IrSn2 (space group Fm-3m, no. 225), iridium-site indium (InIr), 1 in 8 by r²SCAN → density of states within about 0.4 eV of the Fermi level 0.324 states/eV per atom
ScPd2AgGa2 (space group P-3m1), neutral Pd-on-Ag antisite, 36-atom cell by HSE → density of states within about 0.4 eV of the Fermi level 0.336 states/eV per atom
TaPd (space group P4/nmm, no. 129), palladium-site titanium (TiPd), 1 in 16 by GGA-PBEsol → density of states within about 0.4 eV of the Fermi level 0.698 states/eV per atom
Ag12Ga3Sn (space group P4/mmm, no. 123) by GGA-PBEsol (remark: doubtful: the k-mesh, or the interpolation on it, may be too coarse) → density of states within about 0.4 eV of the Fermi level 0.339 states/eV per atom
ZrNb2MoS8 (space group P3m1, no. 156), niobium-site tantalum (TaNb) (site 1 of 2), 1 in 6 by rVV10 → density of states within about 0.4 eV of the Fermi level 0.427 states/eV per atom, spin polarisation near the Fermi level -7.00 %, largest spin moment on one atom 0.299 μB
Y2Pd6PS7 (space group R3, no. 146), far pair by OFR2 → density of states within about 0.4 eV of the Fermi level 0.250 states/eV per atom
ZrCoSi (space group P2_1/m, no. 11) by GGA-PBEsol (remark: doubtful: the average over energy may be far from the value at the Fermi level itself, and can even change the other way) → density of states within about 0.4 eV of the Fermi level 0.722 states/eV per atom
Ba2Te2SeS3 (space group Amm2) by r²SCAN → density of states within about 0.4 eV of the Fermi level 0.177 states/eV per atom, energy of mixing from BaTeSe2 and BaTeS2 in the P4mm structure 6.163 meV/atom
B11 TiAu (space group P4/nmm, no. 129), gold-site bismuth (BiAu), 1 in 16 by EV93 (remark: doubtful: the average over energy may be far from the value at the Fermi level itself, and can even change the other way) → density of states within about 0.4 eV of the Fermi level 0.592 states/eV per atom
β-Mn-type Mo3Al2C by HISS → density of states within about 0.4 eV of the Fermi level 0.468 states/eV per atom
ordered Hf1.5Ti0.5Pd (space group P4mm, no. 99) by r²SCAN+SOC → density of states within about 0.4 eV of the Fermi level 0.658 states/eV per atom
YNi3Ga2 (space group P6/mmm, no. 191) by HSE → density of states within about 0.4 eV of the Fermi level 0.396 states/eV per atom
CsCu4S3 (space group P4/mmm, no. 123), neutral missing copper atom (VCu), 32-atom cell by GGA-PBEsol → density of states within about 0.4 eV of the Fermi level 0.548 states/eV per atom
Ni2AgIn (space group P-6m2, no. 187), silver-site copper (CuAg) (site 2 of 3), 1 in 9 by OFR2 → density of states within about 0.4 eV of the Fermi level 0.970 states/eV per atom
Mg3Cu8In (space group Cm) by HISS → density of states within about 0.4 eV of the Fermi level 0.317 states/eV per atom
BaCu8P4 (space group P-1, no. 2), copper-site zinc (ZnCu) (11-fold site), 1 in 16 by r²SCAN → density of states within about 0.4 eV of the Fermi level 0.264 states/eV per atom
RuCo6 (space group R-3m) by GGA-PBEsol → density of states within about 0.4 eV of the Fermi level 1.264 states/eV per atom, spin polarisation near the Fermi level -41.59 %, largest spin moment on one atom 1.686 μB
Ta2PdSe6 (space group C2/m, no. 12) by DFT-LDA → density of states within about 0.4 eV of the Fermi level 0.205 states/eV per atom
CaRh6As4 (space group P-6m2, no. 187), neutral interstitial hydrogen atom (H_i), 33-atom cell by r²SCAN-L → density of states within about 0.4 eV of the Fermi level 0.467 states/eV per atom
Mo4Ni3 (space group Cmmm, no. 65), molybdenum-site chromium (CrMo) (15-fold site), 1 in 16 by GGA-PBEsol (remark: doubtful: the cells may be in different spin or electronic states, so their differences needn't come from the stated change) → density of states within about 0.4 eV of the Fermi level 1.134 states/eV per atom
Y2Pt3NiGe4 (space group C222), Ga substituting for Ge (site 2 of 3), 1 in 12 by GGA-PBEsol → density of states within about 0.4 eV of the Fermi level 0.546 states/eV per atom
Ca3Ga4Al2 (space group C2/m, no. 12), neutral missing calcium atom (VCa) (12-fold site), 27-atom cell by GGA-PBEsol → density of states within about 0.4 eV of the Fermi level 0.380 states/eV per atom
FePt2Ni (space group P4/mmm, no. 123), nickel-site iridium (IrNi), 1 in 8 by r²SCAN → density of states within about 0.4 eV of the Fermi level 0.652 states/eV per atom, spin polarisation near the Fermi level -47.09 %, net spin moment of the cell 40.92 μB, largest spin moment on one atom 3.498 μB
IrGe4 (space group P3_121, no. 152) by HISS → density of states within about 0.4 eV of the Fermi level 0.149 states/eV per atom
IrNiCu2Al4 (space group Cmm2, no. 35), neutral copper on the aluminum site (CuAl) (site 2 of 3), 32-atom cell by r²SCAN → density of states within about 0.4 eV of the Fermi level 0.224 states/eV per atom
CaMg4Pd2 (space group P42/mnm) by GGA-PBEsol → density of states within about 0.4 eV of the Fermi level 0.429 states/eV per atom, shear modulus (Hill average) 18.23 GPa, Young's modulus (Hill average) 49.30 GPa, elastic constant C11 70.40 GPa, elastic constant C12 42.01 GPa, elastic constant C13 49.99 GPa
CuZnRhO4 (space group Imma, no. 74) by DFT-LDA → density of states within about 0.4 eV of the Fermi level 0.621 states/eV per atom
NbWSe3Te (space group P3m1, no. 156), tellurium-site arsenic (AsTe) (site 2 of 2), 1 in 6 by r²SCAN → density of states within about 0.4 eV of the Fermi level 0.542 states/eV per atom
Co2NiCuAl4 (space group Amm2, no. 38), neutral missing aluminum atom (VAl) (site 1 of 2), 32-atom cell by HSEsol → density of states within about 0.4 eV of the Fermi level 0.316 states/eV per atom
NbNiSn (space group P6_3/mmc, no. 194), neutral tin on the niobium site (SnNb), 36-atom cell by r²SCAN+rVV10 → density of states within about 0.4 eV of the Fermi level 0.675 states/eV per atom
Ti3Fe (space group Pm-3n) by r²SCAN-L → density of states within about 0.4 eV of the Fermi level 1.688 states/eV per atom
MgAg5Zn2 (space group I4/mcm, no. 140), neutral zinc on the magnesium site (ZnMg), 32-atom cell by HSE → density of states within about 0.4 eV of the Fermi level 0.237 states/eV per atom